According to TPSS, CHf<sub>2</sub>N<sub>2</sub>Zr (I4mm, No. 107) has an average DOS within approximately ±0.4 eV of the Fermi level of 0.244 states/eV per atom.